First-principles data

1. rhombohedral indium aluminum chromium oxide (InAlCr2O6) [R3, rhombohedral]: r2SCAN+U rms displacement along one axis at 298 K (In) 0.059 Å, rms displacement along one axis at 298 K (Al) 0.058 Å, rms displacement along one axis at 298 K (Cr) 0.052 Å, rms displacement along one axis at 298 K (O) 0.064 Å
2. tetragonal silver cadmium gallium telluride (AgCd2GaTe4) [I-42m, tetragonal], electrons in the conduction band: r2SCAN + SOC highest power factor over relaxation time (with a coefficient of at least 100 microvolt per K, 600 K) 3.0 ×10¹⁰ W/(m K² s), highest power factor over relaxation time (with a coefficient of at least 100 microvolt per K, 900 K) 7.2 ×10¹⁰ W/(m K² s)